Simulation summary

Crystal & Case & Method & Result \\
\hline
GaN (wurtzite), Sc content 33.3% of cation sites & no applied stress, one quasirandom Ga$_{32}$Sc$_{16}$N$_{48}$ supercell, single-domain homogeneous reversal by way of the h-BN-type structure & r2SCAN+rVV10 & saddle-point volume per cation site 23.41 Å^3; c/a at the transition state 1.316; calculated bandgap (at the transition state) 2.11 eV \\
wurtzite GaN with Mg on 12.5% of the cation sites and compensating vacancies on 4.17% of the N sites & stress-free, one quasi-random Ga42Mg6N46 cell, uniform polarization reversal through the layered hexagonal structure & r2SCAN+rVV10 & saddle-point volume per cation site 22.34 Å^3; c/a at the transition state 1.368; calculated bandgap (at the transition state) 0.31 eV \\
rock salt Al0.83Sc0.17N with Y on 2.08% of the cation sites & stress-free, one quasi-random Al39Sc8YN48 cell & r2SCAN+rVV10 & cell volume divided by the number of cation sites 17.89 Å^3 \\
AlN (wurtzite), B content 16.7% of cation sites & (0001) film, ε$_{xx}$ = ε$_{yy}$ = +3%, single SQS cell (Al$_{40}$B$_8$N$_{48}$), lowest unconstrained switching pathway found, 48 f.u. switched & r2SCAN+rVV10 & saddle-point volume per cation site 20.11 Å^3; c/a at the transition state 1.545; calculated bandgap (at the transition state) 4.04 eV \\